First-principles data

SnGe2Si5 in P3m1, No. 156, P incorporated on the Si sublattice (site 4 of 10), 1-in-30 replacement by GGA-PBEsol -> substitutional energy 0.26 eV
TiSiC2 in P3m1, No. 156, Ga incorporated on the Si sublattice, 1-in-9 replacement by LDA (remark: doubtful: it includes the strain energy of another functional's geometry) -> substitutional energy 2.14 eV
Ca2AlGeP in P-1, No. 2, Si incorporated on the Al sublattice, 1-in-6 replacement by r²SCAN -> substitutional energy 1.02 eV
MgRu2Ge2 in P4/mbm, No. 127, Fe incorporated on the Ru sublattice, 1-in-12 replacement by GGA-PBEsol -> substitutional energy 0.50 eV
CsCl-type PdIn, Sb incorporated on the Pd sublattice, 1-in-16 replacement by MS0 (remark: doubtful: it includes the strain energy of another functional's geometry) -> substitutional energy 2.79 eV
Si2GeSn in Pmm2, No. 25, Sb incorporated on the Sn sublattice (next to 2 Ge and 2 Sn), 1-in-8 replacement by HSE -> substitutional energy 0.54 eV
VRh3 in Pm-3m, Sb substituting for Rh, 1 in 24 by r2SCAN+SOC -> substitutional energy 0.24 eV
niobium hemicarbide in P-3m1, No. 164, Mg incorporated on the Nb sublattice, 1-in-18 replacement by PET-MAD-S 1.6 (machine-learned potential) -> substitutional energy 1.44 eV
MoCr2 in Fd-3m, No. 227, W incorporated on the Cr sublattice, 1-in-16 replacement by vdW-DF-C09 (remark: doubtful: it includes the strain energy of another functional's geometry) -> substitutional energy 0.62 eV
GeBi2Te4 in R-3m, Au substituting for Ge, 1 in 4 by revTPSS (remark: doubtful: it includes the strain energy of another functional's geometry) -> substitutional energy 0.96 eV
Cd5SeTe4 in I-4m2, No. 119, As incorporated on the Te sublattice (site 2 of 2), 1-in-12 replacement by PET-MAD-S 1.6 (machine-learned potential) -> substitutional energy 1.23 eV
trisilver arsenate in P-43n, No. 218, Cu incorporated on the As sublattice, 1-in-4 replacement by HSE (remark: doubtful: it includes the strain energy of another functional's geometry) -> substitutional energy 7.70 eV
Sc3ZrGe2C2 in P3m1, Mg substituting for Sc (site 1 of 3), 1 in 12 by r²SCAN (remark: doubtful) -> substitutional energy 2.11 eV
silver gallium ditelluride in I-42d, No. 122, In incorporated on the Ga sublattice, 1-in-8 replacement by r²SCAN -> substitutional energy -0.09 eV
PtPd3Al3Si in R3, No. 146, Ni incorporated on the Pt sublattice, 1-in-4 replacement by r²SCAN -> substitutional energy 0.95 eV
Ag2InSe2S in Cc, Ga substituting for In, 1 in 6 by r²SCAN -> substitutional energy -0.09 eV